First-principles data

Task: estimate the r²SCAN+U result for Cs3UF8 (#186).
Answer: 2p-projected electron count per F site in the occupied bands 5.5 and VBM-referenced center of mass of the occupied F 2p partial DOS -3.19 eV

Q: What does r²SCAN+U give for Na2PuBr5 (#63)?
A: The cell volume per atom is 36.7 Å3/atom.

Q: What does r²SCAN+U give for Ni3Sb(PO4)4 (#6)?
A: The NN P–O separation is 1.46 angstrom, the NN Ni–O separation is 1.91 angstrom and the NN Sb–O separation is 1.93 angstrom.

Task: estimate the r²SCAN+rVV10 result for C15H10BrFO (#2).
Answer: theoretical energy gap 2.24 eV